bare Ag(111), surface Ag atom (bonded to 9 Ag, and to Mo of the adsorbate; 0.2 Å below the adsorbate-free surface's top heavy atom) beside the adsorbed product of the step MoCl5 → MoCl4* + Cl*, coverage 0.87 per nm²
functional: PBEsol ΔSCF on r²SCAN+rVV10 geometries
remark: its lab check passed, but had no case like this; may be in another magnetic state; the product may have lower forms
Ag 3d5/2 core-level binding energy (CLBE, Fermi-level reference, aligned to one measured peak): 367.57 eV
Ag 3d5/2 core-level shift with respect to the substrate line: -0.74 eV